Formula & Case & Functional & Remark & Shortest bond from adsorbate I to surface Ru [Å] \\
\hline
EtI adsorbed on bare RuO2(110) & adsorbed as the whole molecule, 0.85 per square nanometre & rev-vdW-DF2 & - & 2.78 \\
HI on Ru(0001) precovered with 0.25 ML O in hcp sites, (2×2) cell & adsorbed as the whole molecule, 0.99 per square nanometre & vdW-DF2 & at best metastable, as a reacted form is lower in r2SCAN+rVV10 & 2.96 \\